{"formula": "a-SiO2 with CH3 bonded to surface Si at 4.1 groups/nm²", "case": "C atom (in a molecule with no bond to the surface; bonded to H and 2 N; C-N 1.32 to 1.36 Å) of intact adsorbed 1,2,4-triazole, adsorption density 0.69 nm⁻²", "xc": "r²SCAN+rVV10", "remark": "one small patch, and a learned potential made the glass", "interatomic distance between bonded C and H atoms [Å]": 1.08, "Δz above the uppermost heavy atom of the adsorbate-free surface [Å]": -2.2}